{"formula": "Si(100)-(2×1), with one Br on each dimer atom", "case": "one impact of a neutral 15 eV Ar atom, incident along the normal, aimed at a point 0.1 Å from the highest atom, which is Br, on a line that passes 0.10 Å from Br 2.1 Å above the top and 0.70 Å from Si at the top, slab at 0 K, depths below the host's highest atom, negative above it", "xc": "r2SCAN molecular dynamics", "remark": "one trajectory, not a mean", "slab KE at t = 1.3 fs [eV]": 0.00, "slab KE at t = 8.9 fs [eV]": 0.00, "slab KE at t = 16.6 fs [eV]": 0.01, "slab KE at t = 24.8 fs [eV]": 0.23, "slab KE at t = 33 fs [eV]": 3.56, "slab KE at t = 48.1 fs [eV]": 9.70}
{"formula": "pristine tungsten (100) surface", "case": "one impact of a neutral 15 eV He atom, projectile launched perpendicular to the surface, aimed to miss top-layer tungsten by 0.53 Å and tungsten 1.5 Å deep by 1.73 Å, 0 K substrate, depths taken from the highest host atom, negative above it", "xc": "r2SCAN molecular dynamics", "remark": "one trajectory, not a mean", "slab KE at t = 72.1 fs [eV]": 0.28}
{"formula": "bare Pt(111)", "case": "one impact of a neutral 6.8 eV Xe atom, incident at 30° from the normal, on a line that passes 0.41 Å from Pt at the top and 0.81 Å from Pt 2.3 Å below the top, slab at 0 K, depths below the host's highest atom, negative above it", "xc": "r2SCAN molecular dynamics", "remark": "one trajectory, not a mean", "slab KE at t = 1.3 fs [eV]": 0.00, "slab KE at t = 24 fs [eV]": 0.00, "slab KE at t = 44.4 fs [eV]": 0.00, "slab KE at t = 65 fs [eV]": 0.00, "slab KE at t = 86.5 fs [eV]": 0.08, "slab KE at t = 101.9 fs [eV]": 1.32}
{"formula": "fluorinated monoclinic HfO2(-111), with 18.3 F per nm²", "case": "one impact of a neutral 25 eV H atom, incident along the normal, on a line that passes 1.14 Å from F 1.0 Å above the top and 1.30 Å from Hf 0.5 Å below the top, slab at 0 K, depths below the host's highest atom, negative above it", "xc": "r2SCAN molecular dynamics", "remark": "one trajectory, not a mean", "slab KE at t = 5.7 fs [eV]": 0.04, "slab KE at t = 6.7 fs [eV]": 0.07, "slab KE at t = 14.8 fs [eV]": 0.30, "slab KE at t = 25.5 fs [eV]": 1.07, "slab KE at t = 30.4 fs [eV]": 1.26, "slab KE at t = 34.3 fs [eV]": 2.60}
{"formula": "bare Si0.5Ge0.5(100), with buckled dimers (p(2×2))", "case": "one impact of a neutral 25 eV Ar atom, incident along the normal, aimed at a point 0.1 Å from the highest Si atom, on a line that passes 0.10 Å from Si 0.9 Å below the top and 1.97 Å from Ge 3.1 Å below the top, slab at 0 K, depths below the host's highest atom, negative above it", "xc": "r2SCAN molecular dynamics", "remark": "one trajectory, not a mean", "slab KE at t = 1.2 fs [eV]": 0.00, "slab KE at t = 7.1 fs [eV]": 0.00, "slab KE at t = 13 fs [eV]": 0.00, "slab KE at t = 19.1 fs [eV]": 0.05, "slab KE at t = 26 fs [eV]": 3.19, "slab KE at t = 27.5 fs [eV]": 6.38}
{"formula": "monolayer of MoS2", "case": "one impact of a neutral 25 eV Ar atom, incident along the normal, on a line that passes 0.98 Å from S at the top and 1.12 Å from Mo 1.6 Å below the top, slab at 0 K, depths below the host's highest atom, negative above it", "xc": "r2SCAN molecular dynamics", "remark": "one trajectory, not a mean", "slab KE at t = 1.2 fs [eV]": 0.00, "slab KE at t = 7.1 fs [eV]": 0.00, "slab KE at t = 13.1 fs [eV]": 0.01, "slab KE at t = 19.3 fs [eV]": 0.34, "slab KE at t = 26.6 fs [eV]": 3.22, "slab KE at t = 39.6 fs [eV]": 5.00}
{"formula": "graphite(0001) slab", "case": "one impact of a neutral 14 eV Ar atom, incident angle 45° (0° = normal), undeflected path 1.90 Å from one C and 1.47 Å from a second, both in the top layer, sample at 0 K, depths referenced to the topmost host atom, negative outward", "xc": "r2SCAN molecular dynamics", "remark": "one trajectory, not a mean", "slab KE at t = 46.1 fs [eV]": 3.43, "slab KE at t = 58.3 fs [eV]": 3.43, "slab KE at t = 70.2 fs [eV]": 2.98, "slab KE at t = 82 fs [eV]": 3.74, "slab KE at t = 93.7 fs [eV]": 3.64, "slab KE at t = 105.5 fs [eV]": 2.88}
{"formula": "amorphous SiO2 slab bearing 1.4 free OH groups per square nanometer", "case": "one impact of a neutral 25 eV Ar atom, incident along the normal, on a line that passes 1.52 Å from O 3.6 Å below the top and 1.12 Å from O 6.3 Å below the top, slab at 0 K, depths below the host's highest atom, negative above it", "xc": "r2SCAN molecular dynamics", "remark": "the total energy wasn't well conserved; one trajectory, not a mean; a learned potential made the glass", "slab KE at t = 37.5 fs [eV]": 1.63, "slab KE at t = 44.3 fs [eV]": 3.55, "slab KE at t = 67.5 fs [eV]": 8.01, "slab KE at t = 129 fs [eV]": 9.16, "slab KE at t = 250.5 fs [eV]": 6.08, "slab KE at t = 372 fs [eV]": 4.56}
{"formula": "pristine copper (111) surface", "case": "one impact of a neutral 25 eV Ne atom, θi = 0° from the normal, aim point 0.1 Å off the topmost Cu, impact parameter b = 0.10 Å (top Cu) and 1.36 Å (Cu, 2.1 Å deep), T_slab = 0 K, depth = 0 at the topmost host atom, positive downward", "xc": "r2SCAN molecular dynamics", "remark": "the pseudopotentials make the closest collision's repulsion too low; one trajectory, not a mean", "slab KE at t = 30.9 fs [eV]": 12.60, "slab KE at t = 38.2 fs [eV]": 7.98, "slab KE at t = 45.5 fs [eV]": 9.78, "slab KE at t = 87.6 fs [eV]": 7.88, "slab KE at t = 169.9 fs [eV]": 4.78}